Simulation summary

Crystal, Symmetry, System, Method, Remark, Luminescence band width at room temperature for capture of a hole by the defect with charge +2 [eV]
magnesium tantalum nitride Mg2TaN3, C2/m, "V_N defect, site 8j at 0.25 0.17 0.27", r²SCAN with HSE06 band edges, further charges may be stable, 0.48